* K1 P2 Pu1 S7 in P2_1/c, monoclinic: r2SCAN shifted to the HSE06 gap direct-transition absorption onset at α = 1 × 10⁴ cm⁻¹ 3.18 eV, theoretical absorption onset relative to the band gap 0.03 eV, direct-transition absorption onset at α = 10 × 10⁴ cm⁻¹ 4.94 eV, direct optical absorption coefficient α at λ = 589 nm 0.00 per μm, η_max of an ideal 0.5 μm thick solar cell (direct transitions only) 2.0 %
* C14H10F6N2 in P-1: r2SCAN+rVV10 shifted to the HSE06 gap direct-transition absorption onset at α = 1 × 10⁴ cm⁻¹ 4.08 eV, theoretical absorption onset relative to the band gap 0.00 eV, direct-transition absorption onset at α = 10 × 10⁴ cm⁻¹ 4.37 eV, direct optical absorption coefficient α at λ = 589 nm 0.00 per μm, η_max of an ideal 0.5 μm thick solar cell (direct transitions only) 0.0 %
* Li4FeW2SbO12 in P1: r2SCAN+U shifted to the HSE06 gap direct-transition absorption onset at α = 1 × 10⁴ cm⁻¹ 3.66 eV, theoretical absorption onset relative to the band gap 0.33 eV, direct-transition absorption onset at α = 10 × 10⁴ cm⁻¹ 4.14 eV, direct optical absorption coefficient α at λ = 589 nm 0.00 per μm, η_max of an ideal 0.5 μm thick solar cell (direct transitions only) 0.8 %
* Br3 Cu1 Li2 in Imm2, orthorhombic: r2SCAN shifted to the HSE06 gap direct-transition absorption onset at α = 1 × 10⁴ cm⁻¹ 3.98 eV, theoretical absorption onset relative to the band gap 0.17 eV, direct-transition absorption onset at α = 10 × 10⁴ cm⁻¹ 5.10 eV, direct optical absorption coefficient α at λ = 589 nm 0.00 per μm, η_max of an ideal 0.5 μm thick solar cell (direct transitions only) 0.1 %
* Ca9 Cd1 O10 in C2/m, monoclinic: r2SCAN shifted to the HSE06 gap direct-transition absorption onset at α = 1 × 10⁴ cm⁻¹ 5.16 eV, theoretical absorption onset relative to the band gap 0.07 eV, direct-transition absorption onset at α = 10 × 10⁴ cm⁻¹ 5.76 eV, direct optical absorption coefficient α at λ = 589 nm 0.00 per μm, η_max of an ideal 0.5 μm thick solar cell (direct transitions only) 0.0 %
* K3 Np1 O4 in P2/c, monoclinic: r2SCAN shifted to the HSE06 gap direct-transition absorption onset at α = 1 × 10⁴ cm⁻¹ 3.18 eV, theoretical absorption onset relative to the band gap 0.04 eV, direct-transition absorption onset at α = 10 × 10⁴ cm⁻¹ 3.61 eV, direct optical absorption coefficient α at λ = 589 nm 0.00 per μm, η_max of an ideal 0.5 μm thick solar cell (direct transitions only) 2.6 %
* Cl2 Cs1 Hg1 N1 O3 in P6_3/mmc, hexagonal: r2SCAN shifted to the HSE06 gap direct-transition absorption onset at α = 1 × 10⁴ cm⁻¹ 5.48 eV, theoretical absorption onset relative to the band gap 0.64 eV, direct-transition absorption onset at α = 10 × 10⁴ cm⁻¹ 6.36 eV, direct optical absorption coefficient α at λ = 589 nm 0.00 per μm, η_max of an ideal 0.5 μm thick solar cell (direct transitions only) 0.0 %
* Ac2 Ce1 Rb3 S6 in C2/m, monoclinic: r2SCAN+rVV10 shifted to the HSE06 gap direct-transition absorption onset at α = 1 × 10⁴ cm⁻¹ 3.27 eV, theoretical absorption onset relative to the band gap 0.03 eV, direct-transition absorption onset at α = 10 × 10⁴ cm⁻¹ 5.43 eV, direct optical absorption coefficient α at λ = 589 nm 0.00 per μm, η_max of an ideal 0.5 μm thick solar cell (direct transitions only) 1.1 %